Simulation summary

B2Co2Ta in I4/mmm by r²SCAN → net magnetic moment μ 0.0 μ_B/atom
Mg2Ge3O8 in P4332 by DD-r²SCANH with spin-orbit coupling → offset of the lowest direct gap above the band gap computed with DD-r²SCANH 0.05 eV
Sc3Zr2N4 in C2/m by r²SCAN → 300 K resistivity of 8-nm-wide square nanowires from r2SCAN, corrected for spin-orbit interaction where applicable 59.8 micro-ohm cm, Drude relaxation time at room temperature (r2SCAN, with any spin-orbit correction) 14.2 fs, Ziman resistivity ρe-ph at T = 77 K (r²SCAN plus SOC correction, if any) 2.75 micro-ohm cm, r2SCAN plasma energy including any spin-orbit correction 2.93 eV, (1/ρ)(dρ/dT) of the phonon-limited resistivity at room temperature in r2SCAN with any SOC correction 0.455 % per K, resistivity anisotropy ρ_max/ρ_min (r2SCAN, with any spin-orbit correction) 1.28
tin ditelluride in P-3m1 by r²SCAN → RMS Fermi velocity vF,rms 10.04 10⁵ m/s, plasma frequency along the a axis 6.13 eV, ħω_p,b 6.13 eV, c-axis plasma frequency 7.26 eV
TbCo9Si2 in I41/amd by r²SCAN → crystal density 8.45 g/cm^3, formation energy with respect to competing phases 98 meV per atom, density of states at the Fermi energy 0.72 per eV per atom
L11 PdPt in R-3m by r²SCAN → crystal density 16.58 g/cm^3, formation energy with respect to competing phases -4 meV per atom, E_coh per atom 4.93 eV per atom, density of states at the Fermi energy 1.62 per eV per atom
Cd4Te3S in Pmm2 by r²SCAN+rVV10 → mean atomic volume 32 Å^3/atom
inverse perovskite InNSc3 by r²SCAN → formation energy per atom -1.3 eV per atom